Simulation summary

NbN (P-6m2), Ir on Nb's site, rich limits set by the pure elements or spontaneous vacancies, ignoring other compounds / RPBE on r2SCAN geometries (remark: not checked against measurements) / dissolution energy of Ir from bulk Ir (Nb-rich): 4.36 eV / dissolution energy of Ir from bulk Ir (N-rich): 2.45 eV
tungsten mononitride (WN) (Pm-3m, #221), interstitial Ge (Ge_i) / PBEsol on r2SCAN geometries (remark: not checked against measurements) / E_sol(Ge) vs. bulk Ge: 2.43 eV
vanadium(III) nitride (VN) (P-6m2, #187), Ir dopant on a vanadium site (Ir_V), rich limits from the elemental reference phases or the onset of spontaneous vacancy formation, neglecting secondary compound phases / r2SCAN meta-GGA (remark: not checked against measurements) / dissolution energy of Ir from bulk Ir (V-rich): 5.35 eV / dissolution energy of Ir from bulk Ir (N-rich): 2.64 eV
an extra Ir atom in amorphous Nb2O5, charge +1, Fermi level at mid-gap, mean over cells' lowest sites / r2SCAN+rVV10 on r2SCAN geometries (remark: not checked against measurements; a learned potential made the glass; the glass settled further in some cells) / solution energy with bulk iridium as the reference state: 1.32 eV / E_sol (ref. free Ir atom): -6.26 eV